Calculated properties

Cu6Zn in R-3 | r²SCAN | bare plasma frequency ωpl: 8.62 eV | rms Fermi velocity ⟨v_F²⟩^(1/2): 10.7 ×10⁵ m/s | ρ0λ product: 7.27 ×10⁻¹⁶ Ω m² | ωp,min: 8.60 eV | largest principal value of ωp: 8.63 eV | resistivity × MFP along the best axis: 6.92 ×10⁻¹⁶ Ω m²
SrPd2GaSb in P4/nmm | r²SCAN | bare plasma frequency ωpl: 4.55 eV | rms Fermi velocity ⟨v_F²⟩^(1/2): 5.49 ×10⁵ m/s | ρ0λ product: 14.1 ×10⁻¹⁶ Ω m² | ωp,min: 4.27 eV | largest principal value of ωp: 4.69 eV | resistivity × MFP along the best axis: 12.7 ×10⁻¹⁶ Ω m²
TiTa2Si in Cmcm | r²SCAN | bare plasma frequency ωpl: 2.83 eV | rms Fermi velocity ⟨v_F²⟩^(1/2): 3.02 ×10⁵ m/s | ρ0λ product: 20.6 ×10⁻¹⁶ Ω m² | ωp,min: 2.45 eV | largest principal value of ωp: 3.15 eV | resistivity × MFP along the best axis: 18.4 ×10⁻¹⁶ Ω m²
VAgGa in P4/nmm | r²SCAN | bare plasma frequency ωpl: 3.53 eV | rms Fermi velocity ⟨v_F²⟩^(1/2): 3.94 ×10⁵ m/s | ρ0λ product: 18.8 ×10⁻¹⁶ Ω m² | ωp,min: 0.55 eV | largest principal value of ωp: 4.31 eV | resistivity × MFP along the best axis: 12.7 ×10⁻¹⁶ Ω m²
1T-MoS2 in P-3m1 | r2SCAN+rVV10 | bare plasma frequency ωpl: 3.31 eV | rms Fermi velocity ⟨v_F²⟩^(1/2): 4.46 ×10⁵ m/s | ρ0λ product: 21.0 ×10⁻¹⁶ Ω m² | ωp,min: 1.96 eV | largest principal value of ωp: 3.81 eV | resistivity × MFP along the best axis: 16.0 ×10⁻¹⁶ Ω m²
Zr2CN in P4/mmm | r²SCAN | bare plasma frequency ωpl: 6.16 eV | rms Fermi velocity ⟨v_F²⟩^(1/2): 8.79 ×10⁵ m/s | ρ0λ product: 11.5 ×10⁻¹⁶ Ω m² | ωp,min: 6.02 eV | largest principal value of ωp: 6.44 eV | resistivity × MFP along the best axis: 10.9 ×10⁻¹⁶ Ω m²
CaAu7In2Si2 in C2/m | r²SCAN | bare plasma frequency ωpl: 4.45 eV | rms Fermi velocity ⟨v_F²⟩^(1/2): 6.70 ×10⁵ m/s | ρ0λ product: 17.9 ×10⁻¹⁶ Ω m² | ωp,min: 3.76 eV | largest principal value of ωp: 5.22 eV | resistivity × MFP along the best axis: 13.9 ×10⁻¹⁶ Ω m²
Ac3CuMn2O9 in P-3m1 | r2SCAN+U | bare plasma frequency ωpl: 1.80 eV | rms Fermi velocity ⟨v_F²⟩^(1/2): 5.02 ×10⁵ m/s | ρ0λ product: 81.2 ×10⁻¹⁶ Ω m² | ωp,min: 1.63 eV | largest principal value of ωp: 1.88 eV | resistivity × MFP along the best axis: 74.4 ×10⁻¹⁶ Ω m²
Ti3PtC in Imma | r²SCAN | bare plasma frequency ωpl: 2.67 eV | rms Fermi velocity ⟨v_F²⟩^(1/2): 3.50 ×10⁵ m/s | ρ0λ product: 25.3 ×10⁻¹⁶ Ω m² | ωp,min: 2.39 eV | largest principal value of ωp: 2.82 eV | resistivity × MFP along the best axis: 22.6 ×10⁻¹⁶ Ω m²
Sr2ZnSn3 in P6_3/mmc | r²SCAN | bare plasma frequency ωpl: 1.02 eV | rms Fermi velocity ⟨v_F²⟩^(1/2): 4.06 ×10⁵ m/s | ρ0λ product: 208 ×10⁻¹⁶ Ω m² | ωp,min: 1.01 eV | largest principal value of ωp: 1.05 eV | resistivity × MFP along the best axis: 192 ×10⁻¹⁶ Ω m²
Y2AlSn2 in P4/mbm | r²SCAN | bare plasma frequency ωpl: 3.21 eV | rms Fermi velocity ⟨v_F²⟩^(1/2): 4.25 ×10⁵ m/s | ρ0λ product: 22.1 ×10⁻¹⁶ Ω m² | ωp,min: 3.18 eV | largest principal value of ωp: 3.28 eV | resistivity × MFP along the best axis: 21.9 ×10⁻¹⁶ Ω m²
Ta6RuRh in I4/mmm | r²SCAN | bare plasma frequency ωpl: 4.73 eV | rms Fermi velocity ⟨v_F²⟩^(1/2): 5.29 ×10⁵ m/s | ρ0λ product: 12.9 ×10⁻¹⁶ Ω m² | ωp,min: 3.84 eV | largest principal value of ωp: 5.12 eV | resistivity × MFP along the best axis: 11.1 ×10⁻¹⁶ Ω m²
Sc2AgAu in P4/mmm | r²SCAN | bare plasma frequency ωpl: 5.36 eV | rms Fermi velocity ⟨v_F²⟩^(1/2): 5.79 ×10⁵ m/s | ρ0λ product: 10.2 ×10⁻¹⁶ Ω m² | ωp,min: 5.30 eV | largest principal value of ωp: 5.39 eV | resistivity × MFP along the best axis: 10.1 ×10⁻¹⁶ Ω m²
TiTaV4 in F-43m | r²SCAN | bare plasma frequency ωpl: 3.46 eV | rms Fermi velocity ⟨v_F²⟩^(1/2): 1.93 ×10⁵ m/s | ρ0λ product: 9.50 ×10⁻¹⁶ Ω m² | degree of spin polarization of the current: 10 %
Cu7Se2S2 in Cmmm | r²SCAN | bare plasma frequency ωpl: 2.62 eV | rms Fermi velocity ⟨v_F²⟩^(1/2): 2.81 ×10⁵ m/s | ρ0λ product: 21.5 ×10⁻¹⁶ Ω m² | ωp,min: 2.09 eV | largest principal value of ωp: 2.99 eV | resistivity × MFP along the best axis: 16.7 ×10⁻¹⁶ Ω m²
TiTa5Nb6 in Immm | r²SCAN | bare plasma frequency ωpl: 6.81 eV | rms Fermi velocity ⟨v_F²⟩^(1/2): 4.63 ×10⁵ m/s | ρ0λ product: 5.29 ×10⁻¹⁶ Ω m² | ωp,min: 6.17 eV | largest principal value of ωp: 7.42 eV | resistivity × MFP along the best axis: 4.37 ×10⁻¹⁶ Ω m²
Y6GeBi2Te3 in C2/m | r2SCAN+rVV10 | bare plasma frequency ωpl: 3.47 eV | rms Fermi velocity ⟨v_F²⟩^(1/2): 6.44 ×10⁵ m/s | ρ0λ product: 27.1 ×10⁻¹⁶ Ω m² | ωp,min: 3.32 eV | largest principal value of ωp: 3.69 eV | resistivity × MFP along the best axis: 24.9 ×10⁻¹⁶ Ω m²
Mg3Au4Ge in R-3m | r²SCAN | bare plasma frequency ωpl: 6.38 eV | rms Fermi velocity ⟨v_F²⟩^(1/2): 9.94 ×10⁵ m/s | ρ0λ product: 12.5 ×10⁻¹⁶ Ω m² | ωp,min: 5.91 eV | largest principal value of ωp: 6.60 eV | resistivity × MFP along the best axis: 11.7 ×10⁻¹⁶ Ω m²
Y4Ni6Al23 in C2/m | r²SCAN | bare plasma frequency ωpl: 3.04 eV | rms Fermi velocity ⟨v_F²⟩^(1/2): 4.73 ×10⁵ m/s | ρ0λ product: 26.9 ×10⁻¹⁶ Ω m² | ωp,min: 2.24 eV | largest principal value of ωp: 4.00 eV | resistivity × MFP along the best axis: 16.6 ×10⁻¹⁶ Ω m²
BaMg2PtGe in I4mm | r²SCAN | bare plasma frequency ωpl: 3.89 eV | rms Fermi velocity ⟨v_F²⟩^(1/2): 5.41 ×10⁵ m/s | ρ0λ product: 21.6 ×10⁻¹⁶ Ω m² | ωp,min: 2.93 eV | largest principal value of ωp: 5.30 eV | resistivity × MFP along the best axis: 14.9 ×10⁻¹⁶ Ω m²
CoRh5 in P4/mmm | r²SCAN | bare plasma frequency ωpl: 6.12 eV | rms Fermi velocity ⟨v_F²⟩^(1/2): 4.10 ×10⁵ m/s | ρ0λ product: 5.82 ×10⁻¹⁶ Ω m² | ωp,min: 3.67 eV | largest principal value of ωp: 7.03 eV | resistivity × MFP along the best axis: 4.47 ×10⁻¹⁶ Ω m²
ScRuCu4 in F-43m | r²SCAN | bare plasma frequency ωpl: 2.48 eV | rms Fermi velocity ⟨v_F²⟩^(1/2): 2.23 ×10⁵ m/s | ρ0λ product: 18.1 ×10⁻¹⁶ Ω m²
HfNb2Mo3 in P4/mmm | r²SCAN | bare plasma frequency ωpl: 6.81 eV | rms Fermi velocity ⟨v_F²⟩^(1/2): 5.59 ×10⁵ m/s | ρ0λ product: 6.63 ×10⁻¹⁶ Ω m² | ωp,min: 5.68 eV | largest principal value of ωp: 7.31 eV | resistivity × MFP along the best axis: 5.79 ×10⁻¹⁶ Ω m²
YHf3Ir2 in Pmc2_1 | r²SCAN | bare plasma frequency ωpl: 2.44 eV | rms Fermi velocity ⟨v_F²⟩^(1/2): 2.39 ×10⁵ m/s | ρ0λ product: 21.9 ×10⁻¹⁶ Ω m² | ωp,min: 2.03 eV | largest principal value of ωp: 2.98 eV | resistivity × MFP along the best axis: 15.1 ×10⁻¹⁶ Ω m²
Sr4Au3Zn in Pmm2 | r²SCAN | bare plasma frequency ωpl: 3.70 eV | rms Fermi velocity ⟨v_F²⟩^(1/2): 5.37 ×10⁵ m/s | ρ0λ product: 21.1 ×10⁻¹⁶ Ω m² | ωp,min: 2.97 eV | largest principal value of ωp: 4.50 eV | resistivity × MFP along the best axis: 15.1 ×10⁻¹⁶ Ω m²
LaYRh2Ga2 in P-3m1 | r²SCAN | bare plasma frequency ωpl: 4.48 eV | rms Fermi velocity ⟨v_F²⟩^(1/2): 5.37 ×10⁵ m/s | ρ0λ product: 14.1 ×10⁻¹⁶ Ω m² | ωp,min: 3.13 eV | largest principal value of ωp: 5.02 eV | resistivity × MFP along the best axis: 11.8 ×10⁻¹⁶ Ω m²
Sc5PtAg4 in P4/mmm | r²SCAN | bare plasma frequency ωpl: 4.86 eV | rms Fermi velocity ⟨v_F²⟩^(1/2): 5.21 ×10⁵ m/s | ρ0λ product: 11.3 ×10⁻¹⁶ Ω m² | ωp,min: 4.19 eV | largest principal value of ωp: 5.16 eV | resistivity × MFP along the best axis: 10.1 ×10⁻¹⁶ Ω m²
FePd3 in R-3m | r²SCAN | bare plasma frequency ωpl: 6.14 eV | rms Fermi velocity ⟨v_F²⟩^(1/2): 5.43 ×10⁵ m/s | ρ0λ product: 8.49 ×10⁻¹⁶ Ω m² | ωp,min: 4.91 eV | largest principal value of ωp: 6.67 eV | resistivity × MFP along the best axis: 7.17 ×10⁻¹⁶ Ω m²
Y3Hf3Rh9Si2 in P-62m | r²SCAN | bare plasma frequency ωpl: 3.09 eV | rms Fermi velocity ⟨v_F²⟩^(1/2): 5.13 ×10⁵ m/s | ρ0λ product: 27.3 ×10⁻¹⁶ Ω m² | ωp,min: 1.53 eV | largest principal value of ωp: 4.91 eV | resistivity × MFP along the best axis: 11.5 ×10⁻¹⁶ Ω m²
La2YP3 in P-3m1 | r2SCAN+rVV10 | bare plasma frequency ωpl: 0.72 eV | rms Fermi velocity ⟨v_F²⟩^(1/2): 3.47 ×10⁵ m/s | ρ0λ product: 356 ×10⁻¹⁶ Ω m²
Ca5Au6In in Immm | r²SCAN | bare plasma frequency ωpl: 4.03 eV | rms Fermi velocity ⟨v_F²⟩^(1/2): 5.11 ×10⁵ m/s | ρ0λ product: 17.3 ×10⁻¹⁶ Ω m² | ωp,min: 3.53 eV | largest principal value of ωp: 4.83 eV | resistivity × MFP along the best axis: 12.6 ×10⁻¹⁶ Ω m²
CaLaNi in Cmcm | r²SCAN | bare plasma frequency ωpl: 3.34 eV | rms Fermi velocity ⟨v_F²⟩^(1/2): 3.80 ×10⁵ m/s | ρ0λ product: 17.8 ×10⁻¹⁶ Ω m² | ωp,min: 2.67 eV | largest principal value of ωp: 4.06 eV | resistivity × MFP along the best axis: 12.7 ×10⁻¹⁶ Ω m²